DFT results

orthorhombic PScTe (Pmmn) / HSE06 hybrid DFT / calculated VBM–CBM gap 0.00 eV
orthorhombic As2Cl3Hg3Tl (Pbcm) / HSE06 hybrid DFT / calculated VBM–CBM gap 1.93 eV